Calculated properties

CCSD(T)//ωB97X-D3(BJ) predicts that the dissociative attachment process e + PtI₃ → I + PtI₂⁻ in the gas phase (remark: not checked against measurements; includes a large, rough spin-orbit shift) has a 0 K thermochemical threshold energy of -2.30 eV.

transition-state theory on r2SCAN+rVV10 gives the reaction [CHO2]* + Ru(EtCp)2 → EtCp* + [CHO2]Ru(EtCp)* (Ru(EtCp)2 = bis(ethylcyclopentadienyl)ruthenium) at a full inhibitor layer of HCOOH (bound by HCOOH → CHO2* + ½ H2; 5.6 per nm²) on clean (100) surface of TiN (1.78 nm² cell, gas at 10 Pa) (remark: not checked against measurements; from a constrained structure, not a true saddle; with estimated vibrations) an Arrhenius activation energy E_a with the adsorbed state as initial state, T = 250 °C of 3.80 eV, a log₁₀ of the Arrhenius prefactor for the surface reaction starting from the adsorbed state, in s⁻¹, at 250 °C of 13.5, a base-10 logarithm of the unimolecular rate constant from the adsorbed state in s⁻¹ at 250 °C of -23.1 and a log10 of the reactive sticking probability at 250 °C of -34.3.

r2SCAN on r2SCAN+rVV10 geometries predicts that reacted CF2 (turned into CHF2 (with H from the slab, on Si)) on 4H-SiC(0001), with one H on each top Si atom (coverage 1.02 per nm²) (remark: other products may be lower) has a vacuum-level shift upon adsorption (vs. the adsorbate-free surface) of 0.21 eV.

r2SCAN+rVV10 gives the reaction GeH4 → GeH3* + H* (dissociative adsorption) on clean Ru(0001) (1.01 nm² cell) (remark: this method missed its lab check on barriers; no saddle was found) an activation barrier from the start of the path of 0.00 eV.